{"compound": "SrCu2GeSe4", "space_group": "Ama2", "system": "interstitial H", "method": "HSE06 hybrid DFT", "ε(−1/+1) − E_v [eV]": 0.95, "E_c − ε(−1/+1) [eV]": 0.74}